Sn2YCa in P4/mmm, point defect La_Y, 25% La doping
functional: BLYP
density of states within about 0.4 eV of the Fermi energy: 0.647 states/eV per atom

CaY2Au2AgIn3 in Imm2
functional: HSE
formation enthalpy: -0.7 eV per atom

ordered Hf0.5Ti0.5S2 in P2_1/m, neutral point defect V_S (next to 3 Ti), 36-atom supercell
functional: N12
remark: doubtful: the moment doesn't fit the electron count, so bands are partly filled on this k-mesh
M_tot per cell: 0.832 μ_B
highest spin moment of any atom: 0.408 μ_B

Zn4La in Cmcm
functional: SOGGA
density of states within about 0.4 eV of the Fermi energy: 0.590 states/eV per atom

HgNaCsTe2 in I-4m2, neutral point defect Te_Hg, 45-atom supercell
functional: GGA-PBEsol
calculated widest DOS gap near the Fermi level EF: 0.463 eV
calculated HOMO-LUMO energy gap ΔEHL: 0.463 eV

Al2InAs3 in P3m1
functional: r²SCAN
lattice parameter along the a axis: 4.101 Å
lattice parameter c: 20.29 Å

In11CdSc2Y2 in Cm, dopants on mutually distant sites
functional: MACE-MPA-0 (machine-learned potential)
E_int of the pair (< 0 for attraction): -0.033 eV

Bi2AgSe3Cl in P2_1/m, point defect S_Cl, on 1 of 4 sublattice sites
functional: HSE
calculated widest DOS gap near the Fermi level EF: 1.181 eV
calculated HOMO-LUMO energy gap ΔEHL: 0.000 eV

Rb5KBr6 in Cm
functional: HSE
GH: 6.27 GPa
Hill Young's modulus EH: 16.12 GPa
ΔH_mix relative to RbBr (R3m) and KBr (R3m): 0.757 meV atom⁻¹
Hill-averaged Poisson ratio: 0.286
isotropic aggregate VP: 2.577 km s⁻¹
aggregate shear-wave velocity VS: 1.410 km s⁻¹

ceria (CeO2) in Fm-3m, Nb substituting for Ce, 1 in 8
functional: GGA-PBEsol
lattice parameter along the a axis: 5.395 Å
mean dopant–neighbour distance over the 8 closest atoms: 2.227 Å
ΔV_atom/V_atom: -0.158 %

InSiO3 in P-31m, (11-20) surface, 9.5 Å film
functional: LDA
conduction band minimum below the vacuum level: 5.1 eV

ordered InSe0.5S0.5 in Pmn2_1
functional: rVV10
GH: 14.62 GPa
Hill Young's modulus EH: 37.47 GPa
Hill-averaged Poisson ratio: 0.282

ZnZr4N3 in P6_3/mmc, neutral point defect V_Zr (6-fold site), 48-atom supercell
functional: HSE
density of states within about 0.4 eV of the Fermi energy: 0.345 states/eV per atom

Zr2Pt3Se10 in P-3m1, neutral Pt vacancy (site 2 of 2), 45-atom cell, from the pure elements
functional: PET-MAD-S 1.6 (machine-learned potential)
remark: doubtful: it includes the strain energy of another functional's geometry
defect formation energy: 3.8 eV

CaLa2Pt2PdSn3 in Amm2, (110) surface, 7.9 Å film
functional: GGA-PBEsol
surface formation energy: 1.2 J/m^2

Pb2MgI6 in C2/m
functional: rVV10
lowest Γ-point phonon frequency excluding acoustic modes (imaginary reported as negative): 13.69 1/cm